Calculated properties

- dhcp Al in P63/mmc, neutral Al vacancy (site 1 of 2), 36-atom cell, from the pure elements: PET-MAD-S 1.6 (machine-learned potential) formation energy 0.63 eV